Computed values

According to B2GP-PLYP-D3(BJ)//ωB97X-D3(BJ), the gas-phase dissociative ionization e⁻ + AlF3(OMe2) → AlF2(OMe2)⁺ + F + 2 e⁻ (remark: not checked against measurements) has a thermodynamic threshold energy at 0 K of 13.06 eV.

At the transition-state theory on optB88-vdW//r2SCAN+rVV10 level, bis(cyclopentadienyl)ruthenium adsorbed on a full inhibitor layer of acetic acid (bound by AcOH → C2H3O2* + ½ H2; 7.6 per nm²) on bare Ru(0001) slab (cell footprint 1.57 nm²) (remark: not checked against measurements; with estimated vibrations) shows a decadic logarithm of the molecular desorption rate constant in s⁻¹ at 150 °C of 12.1 and a decadic logarithm of the molecular desorption rate constant in s⁻¹ at 250 °C of 12.9.

According to rev-vdW-DF2, SiH2N(C(CH3)(NCH3))(CH3) adsorbed on Sc/Si-terminated ScSi(010) (axes c < a < b) (remark: the program warned about an electronic state) has a q_ads (Bader) of -0.99 e, a change in work function due to adsorption of one adsorbate per 1.16 nm² of -0.32 eV and a highest-frequency harmonic mode of the adsorbate of 3068 cm-1.

At the r²SCAN level, cubic rocksalt (B1) ZnO with 4.17% beryllium substitution on the cation sublattice (relaxed lattice parameters and positions (zero stress), one Zn46Be2O48 SQS, no configurational averaging) (remark: the same calculation in HSE06 missed its lab check) shows a computed VBM–CBM gap (counting any defect levels) of 1.64 eV.

At the ωB97M-V//r2SCAN+rVV10 level, C2H4 on freestanding 1L-MoS2 (intact molecule, surface coverage 0.72 nm^-2) (remark: not checked against measurements) shows an E_ads (negative for stable adsorption) of -0.23 eV.

According to r2SCAN + T-matrix and Boltzmann transport, phosphorus substituting for carbon in 4H-SiC (polytype 4H, cubic (k) C site, charge state +1, N_def = 1E20 cm^-3, carrier scattering of phonons omitted) (remark: this method missed its lab check on dopants that give free carriers; the defect's scattering is probably a little low) has a mean defect-induced phonon scattering rate at 2 THz of 0.057 ns⁻¹, a mean defect-induced phonon scattering rate at 3 THz of 0.33 ns⁻¹, a mean defect-induced phonon scattering rate at 4 THz of 1.3 ns⁻¹, a mean defect-induced phonon scattering rate at 6 THz of 20 ns⁻¹, a mean defect-induced phonon scattering rate at 8 THz of 140 ns⁻¹ and a mean defect-induced phonon scattering rate at 12 THz of 68 ns⁻¹.

At the GGA-PBEsol level, substitutional gold in hcp Co (remark: the same calculation in RPBE missed its lab check) shows a lowest principal elastic dipole moment (positive sign: defect expands the lattice) of 10.6 eV, an intermediate eigenvalue of the elastic dipole tensor (positive for lattice expansion) of 11.3 eV and a largest principal value of the elastic dipole tensor (positive for lattice expansion) of 11.3 eV.

According to harmonic transition-state theory on RPBE//rev-vdW-DF2, the surface reaction Si2H6_ads → SiH3SiH2_ads + H_ads on Mo(110) with 8.0 × 10¹⁴ cm⁻² of preadsorbed O (1.12 nm² of surface per periodic cell) (remark: the layer rearranges into a higher form than its reference, and a lower one may exist; an adsorbate has partly split) has a lg(k_rev/s⁻¹) at 300 °C, site-normalised, unit coverages of 10.1.

According to rev-vdW-DF2//r2SCAN+rVV10, the reaction O-AlEt2* → O-Al(CH2CH2)* + C2H6 (hydrogen transfer between ligands; following O-H* + AlEt3 → O-AlEt2* + C2H6; the grafted Al is bonded to one O and one OH of the surface) on α-cristobalite SiO2(101) with 4.9 single silanols per nm² (1.63 nm² cell) (remark: not checked against measurements; a lower path may exist) has an E_act of 2.94 eV and a barrier for the back reaction of the adsorbed products of 1.41 eV.

According to one-shot HSE06 on r2SCAN+rVV10 orbitals and geometries, a polar o-phase (Pca21) Hf0.5Zr0.5O2 (100) film with 6 layers of metal ions and vacuum on both sides ([001] polar axis, layer-by-layer Hf/Zr ordering, biaxial strain ε = +1.5%, adsorbate-free) (remark: not checked against measurements) has an energy of the corresponding bulk at the same strain with respect to unstrained monoclinic (P21/c) bulk of 87.9 meV per cation.

At the HSE06 ΔSCF on r2SCAN geometries level, the aluminum self-interstitial in corundum (Al2O3) (charge +1, atom: Al with 6 O at 1.94 to 2.16 Å and 2 Al at 2.18 to 2.40 Å, part of the defect) (remark: such values missed their lab check, which had only other elements) shows an Al 2p core-level binding energy shift from the defect-free crystal of -1.33 eV.

According to r2SCAN+rVV10 on rev-vdW-DF2 geometries, an ordered monolayer of the phosphonic acid C11H25O3P (R-PO(OH)2 → RPO3H* + ½ H2, R = undecyl) on unmodified tungsten (110) (surface density 4.72 molecules per nm², 1 in each cell) (remark: not checked against measurements) has a reaction energy per molecule relative to the uncoated surface and gas-phase molecules (negative = favorable) of -3.93 eV and a bare-surface work function Φ0 of 5.02 eV.

According to HSE06 on r2SCAN geometries, a Ga atom (neighbours O at 1.84, 1.84 and 1.86 Å; H at 1.63 Å; nearest metal In at 3.04 Å; 1.63 Å from the defect) at an O vacancy holding two H (charge 0; as two H on metals; the missing O was bonded to 2 In, 1 Ga and 1 Zn; nearest metals Ga at 1.7 Å, Zn at 2.1 Å, In at 2.5 Å, In at 2.8 Å and Ga at 2.9 Å) in amorphous InGaZnO4 of low density (5.53 g/cm³) (remark: such values missed their lab check; a learned potential made the glass) has a gallium-71 quadrupolar coupling C_Q of -13.2 MHz and an electric field gradient asymmetry parameter of 0.31.

At the ωB97M-V//ωB97X-D3(BJ) level, dissociative electron ionisation of isolated ZrF4(NH3) (products: ZrF4, NH3⁺, 2 e⁻) (remark: not checked against measurements) shows a thermodynamic threshold energy at 0 K of 11.08 eV.

At the r²SCAN level, a Ga atom (with a share of the trapped electrons; neighbours O at 1.84, 1.85 and 1.97 Å; nearest metal Ga at 2.46 Å; 1.34 Å from the defect) at an O vacancy (charge 0; the missing O was bonded to 1 In and 2 Ga; nearest metals Ga at 1.3 Å, Ga at 1.6 Å, In at 2.2 Å, In at 3.4 Å and Ga at 3.4 Å) in amorphous indium gallium zinc oxide with an atomic ratio of In:Ga:Zn = 1:4:1 (remark: not checked against measurements; a learned potential made the glass; with the core hole its sign may differ) shows an initial-state ΔBE(Ga 1s) vs. the Ga mean in the defect-free film of -0.03 eV and a change in the atom's initial-state Ga 1s binding energy on introducing the defect of 0.27 eV.

According to ωB97M-V/SMD//B3LYP-D4 with no outer waters, the aqueous conversion of [VO(H2O2)(O2)2]⁻ (roughly pentagonal pyramidal, singlet, ligand bound by 4 O and 1 OH, protonated at O and coordinated O) to [VO(HO2)2(O2)]⁻ (square pyramidal, singlet, ligand bound by 4 O, protonated at O ×2) (balanced by liquid water; ligand, in any protonation state: peroxide) (remark: not checked against measurements) has a standard free energy change ΔG° at 25 °C of 0.5 kJ mol⁻¹.

At the r2SCAN with HSE06 band edges level, In on Ba's site in rhombohedral BaTiO3 in R3m (with the pure elements as reservoirs) (remark: not checked against measurements) shows a formation energy ΔEf with the Fermi level at the center of the bandgap of 4.88 eV and a most stable charge state with the Fermi level at midgap of 1 e.

At the r²SCAN level, a freestanding 1.14-nm-thick (100)-oriented thin film of Rh in Fm-3m, cubic (6-atomic-layer slab, ordered O adsorption on the top side at a coverage of 6.9 × 10¹⁴ atoms/cm², conduction along [011] at 300 K) (remark: not checked against measurements) shows a ballistic conductance per width G/W at -0.2 eV relative to the Fermi level of 19.9 G₀/nm, a ballistic conductance per width G/W at -0.1 eV relative to the Fermi level of 19.8 G₀/nm, a ballistic conductance per width G/W at +0.1 eV relative to the Fermi level of 18.7 G₀/nm and a ballistic conductance per width G/W at +0.2 eV relative to the Fermi level of 19.5 G₀/nm.

According to r2SCAN+rVV10, the ligand transfer O* + BBr3 → O-BBr2* + Br*, which hands Br to a top Hf atom (originally bonded to 6 O) on bare monoclinic HfO2(-111) (1.31 nm² cell) (remark: not checked against measurements) has an adsorption energy E_ads prior to reaction, with negative values for exothermic adsorption of -3.19 eV and an energy change from the separated reactants to the product of -3.19 eV.

At the transition-state theory on r2SCAN+rVV10 level, a single Pt adatom at a close-packed step of Cu(100) (remark: this method missed its lab check on barriers) shows a k_hop,down per path (T = 25 °C) of 3.3e-15 s⁻¹, a k_hop,down per path (T = 100 °C) of 8.3e-10 s⁻¹, a k_hop,down per path (T = 250 °C) of 0.0012 s⁻¹ and a k_hop,down per path (T = 400 °C) of 3.1 s⁻¹.

At the r2SCAN-D4//ωB97X-D3(BJ) level, the unimolecular gas-phase decomposition of InCl2(PH3) to InCl2 + PH3 (remark: not checked against measurements) shows a BDE(0 K) of 0.48 eV.

At the RPBE on r2SCAN geometries level, nickel vacancy diffusion in intermetallic NiAl in Pm-3m, cubic (diffusion of the material's own atoms) (remark: not checked against measurements; an upper bound; activation energies built on it missed their lab check) shows an activation energy for migration in three dimensions of 2.43 eV.

According to HSE06 on r2SCAN geometries, an O atom (bonded to 1 Ga and 2 Zn at 1.87 to 2.04 Å) in amorphous indium gallium zinc oxide with an atomic ratio of In:Ga:Zn = 1:3:2 (quenched structure 7, no defects) (remark: such values missed their lab check; a learned potential made the glass) has a ¹⁷O NMR quadrupolar coupling parameter C_Q of 2.03 MHz.

According to r²SCAN, palladium substituting for silicon in beta-Si3N4 (charge-state-specific ground-state geometry) (remark: the spin is unsure; not checked against measurements) has a (-/2-) thermodynamic transition level above the valence band edge of 2.25 eV, a pressure coefficient of the (-1/-2) charge transition level with respect to the valence band edge of 11 meV/GPa and a pressure coefficient of the depth of the (-1/-2) charge transition level below the conduction band edge of 3 meV/GPa.